First-principles data

When Br6 C2 Ca1 O6 S2 in R-3 is calculated with rev-vdW-DF2, the theoretical band-gap energy is 3.15 eV.

We ran SCAN0 on Zn2SnSiSb4 in I-4 and found that its theoretical band-gap energy is 1.52 eV.

When bismuth oxyfluoride (BiOF) in R-3m is calculated with GGA-PBEsol, the theoretical band-gap energy is 2.96 eV. Experimentally, BiOF (P4/nmm) has a band gap of 3.4 eV.

When Re1 Se4 V1 in Cm (at 2 GPa) is calculated with rVV10, the theoretical band-gap energy is 0.00 eV.

We ran GGA-PBEsol on C1 N4 Ta3 V2 in P3m1 and found that its theoretical band-gap energy is 0.00 eV.

When S in Pnnm (+2.4% biaxial strain in the (010) plane) is calculated with HSE06+D3(BJ), the theoretical band-gap energy is 3.24 eV. When unstrained S (native sulfur, Fddd) is measured, the band gap is 2.6 eV (approximate).

We ran EV93 on La2AgAs2O in C2/m (on the lattice of La2AgP2O) and found that its theoretical band-gap energy is 0.29 eV.

When O4 Se1 Te1 in Ima2 ((100) biaxial strain, ε = -4.5%) is calculated with DD-r2SCANH, the theoretical band-gap energy is 4.37 eV.

We ran SG4 on rhombohedral barium bismuthate in R-3 (+1.2% shear, axes [0001] and [11-20]) (remark: doubtful: the cells may differ in a second way, such as a distortion that only some of them made, so their differences needn't come from the stated change) and found that its theoretical band-gap energy is 0.27 eV.

When C3 Ti1 Zr3 in R3m is calculated with GGA-PBEsol, the theoretical band-gap energy is 0.00 eV.

We ran GGA-PBEsol on MnFe in Cmmm (+2.4% biaxial strain in the (010) plane) (remark: doubtful) and found that its theoretical band-gap energy is 0.00 eV.

When Ir8Li3ZnGe4 in I4/mmm is calculated with r²SCAN, the theoretical band-gap energy is 0.00 eV.

We ran rev-vdW-DF2 on InGeS3 in C2/m (at 0.5 GPa) and found that its theoretical band-gap energy is 0.60 eV.

We ran r²SCAN on CaRuO4 in I41/amd (-3% biaxial strain in the (001) plane, other dimensions held) and found that its theoretical band-gap energy is 1.06 eV.

We ran PBEsol+DMFT on Ag2 Sc6 Ti1 V3 in I4mm (remark: not the ground state) and found that its theoretical band-gap energy is 0.00 eV.

We ran r2SCAN-L on AgBaCoH6 in F-43m and found that its theoretical band-gap energy is 2.29 eV.

When Al2 Hf1 N4 Zn1 in Pm is calculated with HSE06@PBE, the theoretical band-gap energy is 3.77 eV.

We ran HSE on Fe2 Ir3 in C2/m (++− spin pattern) and found that its theoretical band-gap energy is 0.00 eV.

We ran HSE on Mg5 Se4 Te2 Zn1 in P3m1 and found that its theoretical band-gap energy is 1.77 eV.

We ran r²SCAN on a free-standing 2D crystal of niobium disulfide (NbS$_{2}$) (uniaxial strain of +2% in the sheet plane, transverse to the shortest primitive vector, no Poisson relaxation) and found that its theoretical band-gap energy is 0.00 eV.

We ran r2SCANh on Ba3Al2O6 in I4/mmm and found that its theoretical band-gap energy is 2.75 eV.

We ran SOGGA11 on Ge5 Nb3 Sn1 in C2 and found that its theoretical band-gap energy is 0.00 eV.

We ran HSE on Nb5 Ni1 in P4/mmm and found that its theoretical band-gap energy is 0.00 eV.

We ran PBEsol+DMFT on As1 Co2 Mg1 P1 in Fmm2 (I4mm ordering) and found that its theoretical band-gap energy is 0.00 eV.

We ran GGA-PBEsol on In2 S1 Sn1 in Pmm2 and found that its theoretical band-gap energy is 0.00 eV.

We ran HSE12 on Cu1 Zn7 in Fmmm and found that its theoretical band-gap energy is 0.00 eV.

We ran r²SCAN on C3 Cr2 Ti2 in C2/m and found that its theoretical band-gap energy is 0.00 eV.

We ran HSE on Ta5Mn4Ni in P4/mmm (+3% biaxial strain in the (001) plane, other dimensions held) and found that its theoretical band-gap energy is 0.00 eV.

We ran LDA on carbon disulfide (CS$_{2}$) in P4$_{2}$/mnm and found that its theoretical band-gap energy is 2.28 eV.

When YGe3O6H3 in R3m (on the lattice of ScGe3O6H3) is calculated with mBJ, the theoretical band-gap energy is 2.90 eV.

We ran HSE on Br4 Na2 Zn1 in Cmmm ((001) biaxial strain, ε = -1%) and found that its theoretical band-gap energy is 4.50 eV.

When Ca1 Cu4 In2 Sn1 in R-3m is calculated with optB88-vdW, the theoretical band-gap energy is 0.00 eV.